Computed values

When an In atom (bonded to 5 O; to 6 O without the defect; 2.26 Å from the defect) at an O vacancy (charge +2; the missing O was bonded to 1 In and 3 Zn; nearest metals Zn at 2.0 Å, In at 2.3 Å, Zn at 2.4 Å, Zn at 2.5 Å and In at 3.6 Å) in amorphous In-Ga-Zn oxide (In:Ga:Zn = 5:1:6) is calculated with HSE06 on r²SCAN geometries (remark: such values missed their lab check, which had only other elements; a learned potential made the glass), the indium-115 quadrupolar coupling C_Q is 234 MHz. When an In atom (bonded to 6 O; 3.84 Å from the defect) at interstitial H (charge -1; as H on metal; nearest metals Zn at 1.6 Å, Zn at 1.7 Å, In at 2.6 Å, In at 2.7 Å and In at 3.5 Å) in amorphous In-Ga-Zn oxide (In:Ga:Zn = 3:1:1) is calculated with r2SCAN meta-GGA (remark: such values missed their lab check, which had only other elements; a learned potential made the glass; usually not the lowest form at this charge; includes a lasting rearrangement of the glass), the indium-115 quadrupolar coupling C_Q is 172 MHz and the quadrupolar asymmetry is 0.83. When an In atom (bonded to 6 O; to 5 O without the defect; 2.68 Å from the defect) at an O vacancy holding two H (charge +2; as one H on metal and a hydroxyl; the missing O was bonded to 3 Zn; nearest metals Zn at 1.8 Å, Zn at 2.2 Å, Zn at 2.5 Å, Zn at 3.2 Å and In at 3.7 Å) in amorphous InGaZnO4 (cooled at 270 K/ps) is calculated with r2SCAN meta-GGA (remark: such values missed their lab check, which had only other elements; a learned potential made the glass), the indium-115 quadrupolar coupling C_Q is 214 MHz and the quadrupolar asymmetry is 0.73. We ran HSE06 on r²SCAN geometries on an In atom (bonded to 6 O; 3.65 Å from the defect) at an O vacancy (charge 0; the missing O was bonded to 4 In; nearest metals In at 1.9 Å, In at 2.1 Å, In at 2.3 Å, In at 2.3 Å and In at 3.4 Å) in amorphous In-Ga-Zn-O (In:Ga:Zn = 10:1:1) (remark: such values missed their lab check, which had only other elements; a learned potential made the glass) and found that its indium-115 quadrupolar coupling C_Q is 162 MHz. We ran LAK on r²SCAN geometries on an In atom (bonded to 5 O and 1 H; to 5 O without the defect; 2.03 Å from the defect) at interstitial H (charge -1; as H on metal; nearest metals In at 1.8 Å, In at 2.0 Å, In at 3.1 Å, In at 3.4 Å and In at 3.4 Å) in amorphous In2O3 (remark: such values missed their lab check, which had only other elements; a learned potential made the glass; usually not the lowest form at this charge; includes a lasting rearrangement of the glass; the sign means little, as η is near 1) and found that its indium-115 quadrupolar coupling C_Q is 145 MHz. We ran LAK on r²SCAN geometries on an In atom (bonded to 6 O; 3.87 Å from the defect) at an O vacancy holding two H (charge 0; as two H on metals; the missing O was bonded to 1 Ga and 3 Zn; nearest metals Ga at 1.8 Å, Zn at 2.0 Å, Zn at 2.2 Å, Zn at 2.2 Å and Ga at 3.0 Å) in amorphous In-Ga-Zn oxide (In:Ga:Zn = 1:3:2) (remark: such values missed their lab check, which had only other elements; a learned potential made the glass; the sign means little, as η is near 1) and found that its indium-115 quadrupolar coupling C_Q is 177 MHz. When an In atom (bonded to 5 O at 2.05 to 2.27 Å) in amorphous In-Ga-Zn-O (In:Ga:Zn = 5:1:3) (pristine structure from quench run 1) is calculated with r²SCAN with semicore states (remark: such values missed their lab check, which had only other elements; a learned potential made the glass), the indium-115 quadrupolar coupling C_Q is -351 MHz. When an In atom (bonded to 5 O at 2.04 to 2.23 Å) in indium gallium oxide (amorphous, 1 In per 1 Ga) (pristine structure from quench run 1) is calculated with r2SCAN meta-GGA (remark: such values missed their lab check, which had only other elements; a learned potential made the glass), the indium-115 quadrupolar coupling C_Q is 181 MHz and the quadrupolar asymmetry is 0.81. We ran r2SCAN meta-GGA on an In atom (with a share of the trapped electrons; neighbours O at 2.08, 2.17, 2.21 and 2.29 Å; nearest metal In at 2.82 Å; 2.67 Å from the defect) at interstitial H (charge -1; as a hydroxyl; nearest metals Zn at 2.4 Å, Ga at 2.5 Å, In at 2.7 Å, In at 2.7 Å and In at 2.7 Å) in amorphous In-Ga-Zn-O (In:Ga:Zn = 2:1:3) (remark: such values missed their lab check, which had only other elements; a learned potential made the glass; metals trap two of the electrons, and in HSE06 such forms are almost never as stable as charge +1; includes a lasting rearrangement of the glass) and found that its indium-115 quadrupolar coupling C_Q is -224 MHz and its quadrupolar asymmetry is 0.88. When an In atom (bonded to 5 O; 2.68 Å from the defect) at interstitial H (charge +1; as a hydroxyl; nearest metals In at 2.7 Å, Ga at 2.7 Å, In at 2.7 Å, In at 2.8 Å and In at 2.9 Å) in amorphous In-Ga-Zn-O (In:Ga:Zn = 4:1:1) is calculated with LAK on r²SCAN geometries (remark: such values missed their lab check, which had only other elements; a learned potential made the glass), the indium-115 quadrupolar coupling C_Q is 190 MHz. When an In atom (bonded to 5 O; 3.77 Å from the defect) at an O vacancy holding two H (charge +2; as one H on metal and a hydroxyl; the missing O was bonded to 1 In and 2 Ga; nearest metals In at 1.8 Å, Ga at 1.8 Å, Ga at 2.7 Å, Ga at 2.9 Å and Ga at 3.5 Å) in amorphous In-Ga oxide (In:Ga = 3:1) is calculated with HSE06 on r²SCAN geometries (remark: such values missed their lab check, which had only other elements; a learned potential made the glass), the indium-115 quadrupolar coupling C_Q is 256 MHz. We ran LAK on r²SCAN geometries on an In atom (bonded to 6 O; 3.85 Å from the defect) at an O vacancy holding one H (charge -1; as H on metal; the missing O was bonded to 3 In and 1 Ga; nearest metals In at 1.7 Å, Ga at 2.2 Å, In at 2.2 Å, Ga at 2.5 Å and Ga at 3.5 Å) in amorphous In-Ga oxide (In:Ga = 2:1) (remark: such values missed their lab check, which had only other elements; a learned potential made the glass; metals trap two of the electrons, and in HSE06 such forms are almost never as stable as charge +1) and found that its indium-115 quadrupolar coupling C_Q is 117 MHz. We ran LAK on r²SCAN geometries on an In atom (bonded to 6 O; 3.83 Å from the defect) at an O vacancy (charge +2; the missing O was bonded to 2 In and 1 Zn; nearest metals In at 2.5 Å, In at 2.5 Å, Zn at 2.6 Å, Ga at 2.7 Å and Ga at 3.4 Å) in amorphous In-Ga-Zn-O (In:Ga:Zn = 2:1:1) (remark: such values missed their lab check, which had only other elements; a learned potential made the glass) and found that its indium-115 quadrupolar coupling C_Q is 127 MHz. When an In atom (bonded to 5 O; 3.57 Å from the defect) at interstitial H (charge +1; as a hydroxyl; nearest metals In at 2.4 Å, In at 2.5 Å, In at 2.6 Å, In at 2.8 Å and In at 3.3 Å) in indium zinc oxide (amorphous, 5 In per 1 Zn) is calculated with HSE06 on r²SCAN geometries (remark: such values missed their lab check, which had only other elements; a learned potential made the glass), the indium-115 quadrupolar coupling C_Q is 274 MHz. When an In atom (bonded to 6 O; 3.80 Å from the defect) at an O vacancy holding one H (charge -1; as H on metal; the missing O was bonded to 3 In and 1 Ga; nearest metals Ga at 1.6 Å, In at 1.7 Å, In at 2.3 Å, In at 2.5 Å and Ga at 3.7 Å) in amorphous In-Ga-Zn oxide (In:Ga:Zn = 3:2:1) is calculated with LAK on r²SCAN geometries (remark: such values missed their lab check, which had only other elements; a learned potential made the glass; it may ionize in a larger cell; metals trap two of the electrons, and in HSE06 such forms are almost never as stable as charge +1), the indium-115 quadrupolar coupling C_Q is 123 MHz. We ran r2SCAN meta-GGA on an In atom (bonded to 5 O; 3.39 Å from the defect) at an O vacancy holding one H (charge -1; as H on metal; the missing O was bonded to 1 In and 2 Ga; nearest metals Ga at 1.4 Å, In at 1.9 Å, Ga at 2.1 Å, In at 3.4 Å and Ga at 3.5 Å) in amorphous In-Ga-Zn-O (In:Ga:Zn = 1:4:1) (remark: such values missed their lab check, which had only other elements; a learned potential made the glass; metals trap two of the electrons, and in HSE06 such forms are almost never as stable as charge +1) and found that its indium-115 quadrupolar coupling C_Q is -212 MHz and its quadrupolar asymmetry is 0.46. When an In atom (bonded to 4 O at 1.99 to 2.05 Å) in amorphous In-Ga-Zn-O (In:Ga:Zn = 3:1:2) (pristine structure from quench run 5) is calculated with HSE06 on r²SCAN geometries (remark: such values missed their lab check, which had only other elements; a learned potential made the glass), the indium-115 quadrupolar coupling C_Q is 152 MHz. We ran LAK on r²SCAN geometries on an In atom (bonded to 5 O and 1 H; to 6 O without the defect; 1.98 Å from the defect) at an O vacancy holding two H (charge 0; as two H on metals; the missing O was bonded to 4 In; nearest metals In at 2.1 Å, In at 2.1 Å, In at 2.3 Å, In at 2.5 Å and In at 3.5 Å) in amorphous In-Zn oxide (In:Zn = 1:1) (remark: such values missed their lab check, which had only other elements; a learned potential made the glass; includes a lasting rearrangement of the glass) and found that its indium-115 quadrupolar coupling C_Q is -174 MHz. When an In atom (bonded to 5 O at 2.07 to 2.21 Å) in amorphous In-Ga-Zn-O (In:Ga:Zn = 1:1:4) (pristine structure from quench run 2) is calculated with r2SCAN meta-GGA (remark: such values missed their lab check, which had only other elements; a learned potential made the glass), the indium-115 quadrupolar coupling C_Q is -222 MHz and the quadrupolar asymmetry is 0.46. When an In atom (bonded to 5 O; to 6 O without the defect; 2.12 Å from the defect) at an O vacancy (charge +2; the missing O was bonded to 1 In and 2 Zn; nearest metals In at 2.1 Å, Zn at 2.3 Å, Zn at 3.0 Å, Ga at 3.3 Å and Zn at 3.4 Å) in amorphous In-Ga-Zn oxide (In:Ga:Zn = 1:3:6) is calculated with LAK on r²SCAN geometries (remark: such values missed their lab check, which had only other elements; a learned potential made the glass), the indium-115 quadrupolar coupling C_Q is -350 MHz. We ran LAK on r²SCAN geometries on an In atom (bonded to 5 O; to 6 O without the defect; 3.89 Å from the defect) at interstitial H (charge -1; as a hydroxyl; nearest metals Ga at 2.5 Å, In at 2.7 Å, Ga at 2.8 Å, In at 3.0 Å and Zn at 3.1 Å) in amorphous In-Ga-Zn oxide (In:Ga:Zn = 1:1:2) (remark: such values missed their lab check, which had only other elements; a learned potential made the glass; the structure isn't a minimum in HSE06; metals trap two of the electrons, and in HSE06 such forms are almost never as stable as charge +1; includes a lasting rearrangement of the glass) and found that its indium-115 quadrupolar coupling C_Q is -172 MHz. When an In atom (bonded to 5 O; to 6 O without the defect; 4.00 Å from the defect) at an O vacancy (charge +2; the missing O was bonded to 3 In; nearest metals In at 2.2 Å, In at 2.9 Å, In at 3.0 Å, Zn at 3.1 Å and Ga at 3.6 Å) in amorphous In-Ga-Zn-O (In:Ga:Zn = 2:1:2) is calculated with r2SCAN meta-GGA (remark: such values missed their lab check, which had only other elements; a learned potential made the glass; the sign means little, as η is near 1), the indium-115 quadrupolar coupling C_Q is 189 MHz and the quadrupolar asymmetry is 0.90. When an In atom (bonded to 5 O; to 6 O without the defect; 3.24 Å from the defect) at interstitial H (charge +1; as a hydroxyl; nearest metals Ga at 2.3 Å, Ga at 2.4 Å, Ga at 2.5 Å, In at 3.1 Å and In at 3.2 Å) in amorphous In-Ga oxide (In:Ga = 1:5) is calculated with HSE06 on r²SCAN geometries (remark: such values missed their lab check, which had only other elements; a learned potential made the glass), the indium-115 quadrupolar coupling C_Q is 344 MHz.